Calculated properties

Compound	Case	Theory	Remark	Result
amorphous Ga-Zn oxide (Ga:Zn = 1:2)	O atom (bonded to 2 Ga and 1 Zn at 1.82 to 2.00 Å), defect-free, quenched sample 5	r2SCAN with semicore states	such values missed their lab check; a learned potential made the glass	¹⁷O quadrupole coupling constant (C_Q) 5.46 MHz
amorphous In-Ga-Zn oxide (In:Ga:Zn = 2:3:1)	O atom (bonded to 2 In and 1 Ga; 3.19 Å from the defect) at interstitial H (charge +1; as a hydroxyl; nearest metals Ga at 2.4 Å, Ga at 2.7 Å, Ga at 2.7 Å, Ga at 3.4 Å and In at 3.5 Å)	LAK on r2SCAN geometries	such values missed their lab check; a learned potential made the glass	¹⁷O quadrupole coupling constant (C_Q) 4.74 MHz
a-InZnO (In:Zn = 1:5)	O atom (bonded to 2 In and 2 Zn; 3.22 Å from the defect) at an O vacancy with one H 2.6 Å away (charge +1; as H on metal; the missing O was bonded to 1 In and 3 Zn; the metals nearest to the vacant site are Zn at 2.4 Å, Zn at 2.6 Å, Zn at 2.7 Å, In at 2.9 Å and Zn at 3.1 Å)	HSE06 on r2SCAN geometries	such values missed their lab check; a learned potential made the glass; includes a lasting rearrangement of the glass	¹⁷O quadrupole coupling constant (C_Q) -3.26 MHz
a-InGaO (In:Ga = 2:1)	O atom (neighbours In at 2.16 Å (which has 5 O), In at 2.17 Å (5 O), In at 2.21 Å (5 O), In at 2.31 Å (6 O); 2.88 Å from the defect) at an O vacancy holding two H (charge 0; as two H on metals; the missing O was bonded to 4 In; nearest metals In at 2.2 Å, In at 2.2 Å, In at 2.3 Å, In at 2.4 Å and Ga at 3.7 Å)	r2SCAN	such values missed their lab check; a learned potential made the glass	¹⁷O quadrupole coupling constant (C_Q) -3.10 MHz; η$_{Q}$ 0.69